Computed values

Formula & Space group & System & Theory & Remark & Result \\
\hline
Heusler LiNi₂Ge & - & gold atom occupying a nickel lattice site (Au_Ni), 1 in 16 & DFT-HSE06 & - & DOS within ~0.4 eV of E_F 0.427 states/eV per atom \\
UOTe & P4/nmm & N substituting for O, 1 in 8 & DFT-HSE06 & - & DOS within ~0.4 eV of E_F 0.210 states/eV per atom; degree of spin polarisation around E_F 3.68 %; total magnetization of the cell 16.19 μ_B; highest spin magnetic moment among all atomic sites 1.714 μ_B \\
TiTaN (titanium tantalum nitride) & P3m1 & zirconium atom occupying a titanium lattice site (Zr_Ti), 11.1% Zr & DFT-PBEsol & - & DOS within ~0.4 eV of E_F 0.337 states/eV per atom \\
C5 Si2 Ti2 W1 & R3m & - & DFT-r2SCAN & - & DOS within ~0.4 eV of E_F 0.265 states/eV per atom \\
ScPd₅S (scandium palladium sulfide) & P4/mmm & neutral palladium vacancy defect (Vac_Pd) (11-fold site), 28-atom cell & DFT-HSE06 & - & DOS within ~0.4 eV of E_F 0.300 states/eV per atom \\
intermetallic Au₃Ag & Cmmm & - & r2SCAN+SOC & doubtful & DOS within ~0.4 eV of E_F 0.268 states/eV per atom \\
intermetallic RhPdBi₄ & P4/mmm & cadmium atom occupying a bismuth lattice site (Cd_Bi), 1 in 16 & DFT-r2SCAN & - & DOS within ~0.4 eV of E_F 0.481 states/eV per atom \\
Ti₂FeRh₅B₂ (titanium iron rhodium boride) & P4/mbm & palladium atom occupying a rhodium lattice site (Pd_Rh) (14-fold site), 1 in 20 & DFT-r2SCAN & - & DOS within ~0.4 eV of E_F 0.641 states/eV per atom; highest spin magnetic moment among all atomic sites 3.380 μ_B \\
intermetallic YIrGa & Pnma & - & DFT (LDA) & - & DOS within ~0.4 eV of E_F 0.592 states/eV per atom \\
SrZn3Ga9 & C2/m & Si substituting for Ga (site 1 of 5), 11.1% Si & HISS & - & DOS within ~0.4 eV of E_F 0.289 states/eV per atom \\
intermetallic Ti₃Co₄Cu & R3̄m & - & vdW-DF3-opt2 & - & DOS within ~0.4 eV of E_F 0.789 states/eV per atom \\
ZrMnZn3Cu & R3m & - & DFT-PBEsol & - & DOS within ~0.4 eV of E_F 0.614 states/eV per atom; degree of spin polarisation around E_F -82.33 %; highest spin magnetic moment among all atomic sites 2.730 μ_B; magneto-crystalline anisotropy energy per atom (positive values indicate an easy axis) 0.002 meV atom⁻¹; MAE per unit volume (positive for easy-axis anisotropy) 0.020 MJ/m³; orbital magnetic moment of the most magnetic element 0.016 μ_B \\
intermetallic Ca₂Zn₃Ga₄Sn & C222 & cadmium atom occupying a zinc lattice site (Cd_Zn) (8-fold site), 1 in 9 & AM05 & - & DOS within ~0.4 eV of E_F 0.258 states/eV per atom \\
intermetallic V₃Al & Pm3̄n & rhenium atom occupying an aluminum lattice site (Re_Al), 25% Re & DFT-r2SCAN & - & DOS within ~0.4 eV of E_F 1.107 states/eV per atom \\
Pt1 S1 Se3 Ta1 & P3m1 & chlorine atom occupying a selenium lattice site (Cl_Se) (site 3 of 3), 1 in 12 & rev-vdW-DF2 & - & DOS within ~0.4 eV of E_F 0.427 states/eV per atom \\
Sr2ZnAl3 & Cm & - & DFT-PBEsol & - & DOS within ~0.4 eV of E_F 0.455 states/eV per atom \\
TiZrCN & R3m & neutral C vacancy, 28-atom cell & TASK & - & DOS within ~0.4 eV of E_F 0.289 states/eV per atom \\
HfNi2ZnAl4 & I4/mmm & neutral Hf-on-Zn antisite, 32-atom cell & DFT-HSE06 & - & DOS within ~0.4 eV of E_F 0.311 states/eV per atom \\
intermetallic Mg₄Pt₂Ag & R3̄m & nickel atom occupying a silver lattice site (Ni_Ag), 1 in 4 & DFT (LDA) & - & DOS within ~0.4 eV of E_F 0.355 states/eV per atom \\
Mg4AuCu2Ga & C2/m & - & DFT (LDA) & - & DOS within ~0.4 eV of E_F 0.288 states/eV per atom \\
intermetallic ZrAgAl & P31m & neutral silver self-interstitial (Agᵢ), 27-atom cell & MS-B86bl & - & DOS within ~0.4 eV of E_F 0.561 states/eV per atom \\
La2Pd5Si2 & P4/mmm & - & r2SCAN+SOC & - & DOS within ~0.4 eV of E_F 0.447 states/eV per atom \\
intermetallic ScTi₂Al₄ & I4/mmm & neutral interstitial hydrogen atom (Hᵢ), 28-atom cell & DFT-PBEsol & - & DOS within ~0.4 eV of E_F 0.821 states/eV per atom \\
Pd2 Pt1 Se3 Te3 & P3m1 & neutral tellurium-on-platinum antisite (Te_Pt), 36-atom cell & DFT-PBEsol & - & DOS within ~0.4 eV of E_F 0.418 states/eV per atom \\